crystal, case, method, remark, defect density required to reduce the lattice thermal conductivity by 10% at room temperature [per cm³], defect density required to reduce the lattice thermal conductivity by 50% at room temperature [per cm³]
zinc-blende ZnSe, "phosphorus at the zinc position, defects of charge +1, ignoring scattering from mobile carriers", HSE06 (partly with r2SCAN force constants) + T-matrix and Boltzmann transport, "the same calculation in r2SCAN missed its lab check on dopants that give free carriers; the defect's scattering is probably a little low; from a small supercell, whose images affect the defect strongly; rough, as an atom is too loosely held to be harmonic", 1.9e+18, 5.7e+19
cubic aluminum phosphide, "iron at the aluminum position, neutral defect with 5 unpaired electrons", HSE06 (partly with r2SCAN force constants) + T-matrix and Boltzmann transport, the same calculation in r2SCAN missed its lab check; leaves out scattering by the defect's spin or reorientation, 1.2e+19, 1.8e+20